Computed values

formula & space group & case & method & remark & result \\
\hline
L10 NiCu & P4/mmm & (110) surface, 3.4 Å film & DFT-r2SCAN & doubtful & density of states within about 0.2 eV of the Fermi level 1.657 states/eV per atom \\
AlGaCO & Pm & - & revPBE+D3 & doubtful: it includes the strain energy of another functional's geometry & energy of formation -0.73 eV/atom \\
Zr2HO3 & Pn-3m & - & WC & doubtful: it includes the strain energy of another functional's geometry & energy of formation -2.59 eV/atom \\
hexagonal tungsten disilicide & P6_222 & niobium incorporated on the tungsten sublattice (Nb_W), 1 in 9 & DFT (LDA) & doubtful: it includes the strain energy of another functional's geometry & substitution energy -1.00 eV \\
ordered ZrS1.5Se0.5 & P3m1 & neutral sulfur-site vacancy (V_S) (site 3 of 3), 54-atom cell & PBE+D3(BJ) & - & mean outward shift of the defect site's first shell of neighbours 0.281 Å; largest shift of a host atom 0.283 Å \\
Cd2HfTiO6 & R3 & - & vdW-DF2 & - & mean electron mass 0.46 m_e \\
Sb2Te3 & Immm & neutral Te vacancy (site 1 of 4), 30-atom cell & DFT (LDA) & - & density of states within about 0.4 eV of the Fermi level 0.522 states/eV per atom \\
MgGeO2 & Pnma & (001) facet, 5.0 Å film & SCAN & - & computed smallest direct gap 3.808 eV \\
ScInO3 & R3c & (11-20) facet, 5.4 Å film & HSE03 & - & electron affinity 4.14 eV \\
HfZr2N3 & P-3m1 & (10-10) facet, 5.5 Å film & PET-OMat-S (machine-learned potential) & - & surface energy 2.35 J/m2 \\
ordered In0.5Ga0.5N & R-3m & - & DFT-PBEsol & - & volume 11.0 Å³/atom \\
ReFe3 & P6_3/mmc & (0001) facet, 8.1 Å film & DFT-PBE & - & net moment 0.48 μB/atom \\